Computed values

r²SCAN gives Y4Pd2ZnGa (R-3m) (on the lattice of Y4Cu2ZnGa) a bulk modulus of 85 GPa.

GGA-PBEsol predicts that Ta4Mo3 (I4/mmm) has a bulk modulus of 240 GPa.

SevenNet-l3i5 (machine-learned potential) predicts that HfTi2V2N5 (R3m) has a bulk modulus of 285 GPa.

HSE gives YAuSi (P63/mmc) (on the lattice of YCuSi) a bulk modulus of 157 GPa.

r²SCAN gives NaNi2In2 (C2/m) a bulk modulus of 59 GPa.

MACE-MPA-0 (machine-learned potential) gives HfCuGa (P-62m) a bulk modulus of 124 GPa.

r²SCAN predicts that ScZr4TiSn4 (P4/m) has a bulk modulus of 106 GPa.

r²SCAN predicts that Ta3Rh (Cmcm) has a bulk modulus of 227 GPa.

GGA-PBEsol gives Na6PO5Br (F-43m) a bulk modulus of 43 GPa.

PET-OMat-S (machine-learned potential) predicts that Rb4ZrTiAs4 (I222) (on the lattice of Rb4ZrTiSb4) has a bulk modulus of 5 GPa.

HSE predicts that TlUF6 (R-3) (remark: doubtful) has a bulk modulus of 9 GPa.

MEAM (force field) gives CoFe4Ni3 (C2) a bulk modulus of 182 GPa.

PET-OMat-S (machine-learned potential) predicts that Ru6PtNi2 (P-3m1) has a bulk modulus of 252 GPa.

PET-OMat-S (machine-learned potential) gives La4ScGa3O12 (P-1) a bulk modulus of 155 GPa.

PET-OMat-S (machine-learned potential) gives HfNb2Sn (P21/m) a bulk modulus of 134 GPa.

GGA-PBEsol gives ScRhSn (Pnma) a bulk modulus of 114 GPa.

MACE-MPA-0 (machine-learned potential) predicts that FePt2Zn (P4/mmm) has a bulk modulus of 193 GPa.

B3LYP gives Cd2BO3F (R-3c) a bulk modulus of 66 GPa.

PET-OMat-S (machine-learned potential) predicts that Cd3MnS3Se (P4/mmm) (remark: not the ground state) has a bulk modulus of 71 GPa.

SOGGA gives Zr2HgAl (P4/mmm) a bulk modulus of 116 GPa.

EAM (force field) predicts that Ni8Mg (I4/mmm) has a bulk modulus of 122 GPa.

SevenNet-l3i5 (machine-learned potential) gives Ta8Re (I4/mmm) a bulk modulus of 216 GPa.

PET-OMAD-S (machine-learned potential) gives PbSn2CdTe4 (Pmm2) a bulk modulus of 44 GPa.

GGA-PBEsol gives Np2Rh2Sn (P4/mbm) a bulk modulus of 138 GPa.